tetragonal Sr6Sb3O2 (space group I4/mmm); HSE06 (remark: doubtful: it includes the strain energy of another functional's geometry); E_f: -1.70 eV/atom
rhombohedral Pd6TeS5 (space group R32); r2SCAN; E_f: -0.25 eV/atom
tetragonal AuRuTi2 (space group P4/mmm); r2SCAN; E_f: -0.56 eV/atom
tetragonal CuNb5 (space group P4/mmm); HSE06 (remark: doubtful: it includes the strain energy of another functional's geometry); E_f: 0.06 eV/atom
RuO3 (space group P6322); TM (remark: doubtful: it includes the strain energy of another functional's geometry); E_f: -0.77 eV/atom
monoclinic NbTaCSe2 (space group Cm); LDA (remark: doubtful: it includes the strain energy of another functional's geometry); E_f: -0.85 eV/atom
monoclinic Sn2VO6 (space group C2/m); r2SCAN; E_f: -2.03 eV/atom
trigonal ULi2N2 (space group P-3m1); r2SCAN (remark: doubtful: it includes the strain energy of another functional's geometry); E_f: -1.16 eV/atom